rock-salt CaSe (Fm-3m) by DFT (PBEsol) -> a 5.876 angstrom, calculated density 3.898 g/cm3, mean nearest-neighbour distance 2.938 angstrom; vs measured: a = 5.91 Å (rocksalt), density 3.8 g/cm³